Within r2SCAN with spin–orbit coupling, LaAsS<sub>3</sub> (P2<sub>1</sub>/m) is found to have a valence spin splitting of 0.00 meV, a valence spin splitting coefficient α of 0.00 eV Å, a conduction spin splitting of 0.00 meV and a conduction spin splitting coefficient α of 0.00 eV Å.
Ba<sub>2</sub>HTeF (I-4m2) was studied in r2SCAN with spin–orbit coupling, where its valence spin splitting equals 0.00 meV and its conduction spin splitting equals 0.00 meV.